Crystal; Symmetry; Theory; Remark; Energy of mixing from InGa5Se5S and InAl5Se5S in the Cm structure [meV/atom]
InAl2Ga3Se5S; Cm; HSE06+D3(BJ); doubtful: it includes the strain energy of another functional's geometry; -6.651